Calculated properties

| Formula | Symmetry | Method | Volume [Å³/atom] |
|---|---|---|---|
| rhombohedral Fe1 Gd1 H12 N6 | #148 | r²SCAN+rVV10 | 8 |